First-principles data

Calculations on a neutral Cs vacancy in CsAgF3 (space group No. 140) (30-atom cell, chemical potentials of the pure elements) with DFT-PBEsol yield a defect formation enthalpy ΔH_f of 4.9 eV.
With PET-OMAD-S (machine-learned potential), we obtain for a neutral P vacancy (next to 3 Ga and 1 In) in In2GaP2As (space group P3m1) (24-atom cell, from the pure elements) a defect formation enthalpy ΔH_f of 2.4 eV.
With PET-OMat-S (machine-learned potential), we obtain for a neutral Na vacancy in NaCrSe2 (space group R-3m) (28-atom cell, from the pure elements) a defect formation enthalpy ΔH_f of 1.7 eV.
Calculations on a neutral Sc vacancy in ScInN2 (space group R-3m) (32-atom cell, from the pure elements) with BLYP (remark: doubtful: it includes the strain energy of another functional's geometry) yield a defect formation enthalpy ΔH_f of 8.4 eV.
Calculations on a neutral Li self-interstitial in MgLiN (space group No. 44) (biaxially strained by -2.4% in the (110) plane, supercell of 24 atoms, pure-element chemical potentials) with DFT-PBE yield a defect formation enthalpy ΔH_f of 3.2 eV.
With DFT (LDA), we obtain for a neutral Nb vacancy in fluorite-type NbH2 (space group No. 225) (Nb-rich environment, 24 atoms per supercell) (remark: doubtful: it includes the strain energy of another functional's geometry) a defect formation enthalpy ΔH_f of 2.3 eV.
Calculations on a neutral Ti vacancy in rutile TiO2 (in-plane strain: -1% biaxial, plane: (001), cell size: 48 atoms, μ_O at the O-rich limit) with DFT (LDA) (remark: doubtful: it includes the strain energy of another functional's geometry) yield a defect formation enthalpy ΔH_f of 5.4 eV.
Calculations on a neutral S vacancy (3-fold site) in La4MgOS6 (space group No. 186) (24-atom cell, chemical potentials of the pure elements) with PBE+D3 (remark: doubtful: it includes the strain energy of another functional's geometry) yield a defect formation enthalpy ΔH_f of 4.5 eV.
Calculations on a neutral S vacancy in Nb4C2PS (space group No. 187) (biaxially strained by +2.4% in the (0001) plane, supercell of 32 atoms, pure-element chemical potentials) with DFT-PBE yield a defect formation enthalpy ΔH_f of 2.4 eV.
Calculations on a neutral H interstitial in zinc-blende CdS (space group F-43m) (32-atom cell, S-rich) with PBE+D3(BJ) (remark: doubtful: it includes the strain energy of another functional's geometry) yield a defect formation enthalpy ΔH_f of 2.0 eV.
With DFT-PBEsol, we obtain for a neutral Li interstitial in GaAlNAs (space group No. 156) (32-atom cell, chemical potentials of the pure elements) (remark: doubtful: it includes the strain energy of another functional's geometry) a defect formation enthalpy ΔH_f of -0.1 eV.
Calculations on a neutral Al-on-Zr antisite (15-fold site) in Zr3AlN (space group Cmcm) (30-atom cell, from the pure elements) with PET-OMat-S (machine-learned potential) yield a defect formation enthalpy ΔH_f of 1.7 eV.
With TPSS, we obtain for a neutral Al vacancy (next to 3 As and 1 Sb) in Al3PAsSb (space group No. 156) (24-atom cell, chemical potentials of the pure elements) (remark: doubtful: it includes the strain energy of another functional's geometry) a defect formation enthalpy ΔH_f of 2.9 eV.
Calculations on a neutral Ge vacancy in stannite Cu2ZnGeS4 (32-atom cell, chemical potentials of the pure elements) with DFT-r2SCAN yield a defect formation enthalpy ΔH_f of 3.5 eV.
With MACE-MPA-0 (machine-learned potential), we obtain for a neutral In-on-Al antisite (site 2 of 2) in InGaAl2O6 (space group Cm) (30-atom cell, from the pure elements) (remark: doubtful: it relaxed to a cell whose proportions differ from the given one's by over 8%) a defect formation enthalpy ΔH_f of 4.0 eV.
With PET-OMat-S (machine-learned potential), we obtain for neutral Se on the Cu site (site 1 of 3) in CuNiSe2 (space group No. 156) (36-atom cell, chemical potentials of the pure elements) a defect formation enthalpy ΔH_f of 0.9 eV.
With DFT-PBEsol, we obtain for a neutral Te vacancy in a sheet of Al2TeSe (36-atom cell, chemical potentials of the pure elements) a defect formation enthalpy ΔH_f of 1.9 eV.
With DFT-r2SCAN, we obtain for a neutral P vacancy (site 3 of 3) in Al2PAs (space group No. 8) (36-atom cell, chemical potentials of the pure elements) (remark: doubtful) a defect formation enthalpy ΔH_f of 4.7 eV.
Calculations on a neutral Ag-on-Y antisite in MgYAg (space group P31m) (27-atom cell, from the pure elements) with DFT-PBEsol yield a defect formation enthalpy ΔH_f of 1.2 eV.
Calculations on a neutral S vacancy (site 3 of 3) in TaMoS3Se (space group No. 156) (24-atom cell, chemical potentials of the pure elements) with PET-MAD-S 1.6 (machine-learned potential) (remark: doubtful: it includes the strain energy of another functional's geometry) yield a defect formation enthalpy ΔH_f of 3.4 eV.
Calculations on a neutral W vacancy (site 2 of 3) in WSiC2 (space group No. 156) (48-atom cell, chemical potentials of the pure elements) with PET-MAD-S 1.6 (machine-learned potential) yield a defect formation enthalpy ΔH_f of 2.7 eV.
Calculations on a neutral Hf vacancy (site 1 of 2) in D024 HfPd3 (Hf-rich environment, 32 atoms per supercell) with DFT-PBEsol yield a defect formation enthalpy ΔH_f of 5.1 eV.
With DFT-PBEsol, we obtain for neutral Se on the S site in CdBe3SSe3 (space group No. 160) (32-atom cell, chemical potentials of the pure elements) a defect formation enthalpy ΔH_f of 0.4 eV.
With DFT-PBE, we obtain for neutral Ga on the Al site in GaZnAlO4 (space group No. 160) (28-atom cell, chemical potentials of the pure elements) (remark: doubtful: it includes the strain energy of another functional's geometry) a defect formation enthalpy ΔH_f of 2.4 eV.
Calculations on a neutral single vacancy (site 1 of 2) in graphite (C) (space group No. 194) (biaxially strained by +3% in the (0001) plane, supercell of 48 atoms, pure-element chemical potentials) with SevenNet-l3i5 (machine-learned potential) (remark: doubtful: it includes the strain energy of another functional's geometry) yield a defect formation enthalpy ΔH_f of 6.7 eV.
Calculations on neutral Mg on the Cd site (site 3 of 4) in MgCd4Se5 (space group No. 8) (30-atom cell, chemical potentials of the pure elements) with DFT-r2SCAN (remark: doubtful: it includes the strain energy of another functional's geometry) yield a defect formation enthalpy ΔH_f of -1.4 eV.
Calculations on a neutral Se vacancy (next to 3 W) in MoWSe4 (space group No. 187) (24-atom cell, chemical potentials of the pure elements) with DFT (LDA) (remark: doubtful: it includes the strain energy of another functional's geometry) yield a defect formation enthalpy ΔH_f of 3.2 eV.
Calculations on a neutral Si vacancy (site 7 of 7) in Si7C5Ge2 (space group P1) (28-atom cell, from the pure elements) with DFT-PBE yield a defect formation enthalpy ΔH_f of 0.2 eV.
Calculations on a neutral F interstitial in stishovite (SiO2) (space group No. 136) (Si-rich environment, 24 atoms per supercell) with DFT-PBEsol yield a defect formation enthalpy ΔH_f of 5.3 eV.
With DFT-PBE, we obtain for a neutral Ge vacancy in K2GeAs2 (space group No. 72) (30-atom cell, chemical potentials of the pure elements) a defect formation enthalpy ΔH_f of 3.2 eV.
Calculations on a neutral P vacancy in GaP (space group No. 166) (in-plane strain: +0.75% biaxial, plane: (0001), cell size: 28 atoms, μ_P at the P-rich limit) with DFT-r2SCAN (remark: doubtful: it includes the strain energy of another functional's geometry) yield a defect formation enthalpy ΔH_f of 2.9 eV.
With SevenNet-0+D3(BJ) (machine-learned potential), we obtain for neutral Sn on the S site in berndtite (SnS2) (space group No. 164) (in-plane strain: +1% biaxial, plane: (0001), cell size: 27 atoms, μ_Sn at the Sn-rich limit) a defect formation enthalpy ΔH_f of -0.1 eV.